Calculations on Se$_6$Y$_5$ in C2/m with r²SCAN+rVV10 yield a unscreened plasma energy of free electrons of 4.24 eV, a least unscreened plasma energy over polarisations of 3.80 eV, a lowest plasmon of 1.97 eV, a width of clear window above plasmon of 0.88 eV, a plasmonic quality −ε1/ε2 at 633 nm of 0.06 and a sunlight absorbed by an opaque piece of 53 %.